First-principles data

At the RPBE level, v_Se (q = 0) (site 1 of 5) in Hf3SSe5 (space group Cm, monoclinic) (27-atom supercell, elemental reference states) (remark: doubtful: it includes the strain energy of another functional's geometry) shows an energy of formation of 2.86 eV. At the rVV10 level, a nanosheet of SnTiSe4 (space group Pmn21, orthorhombic) (2-layer slab) shows a cleavage energy of 0.40 J m-2.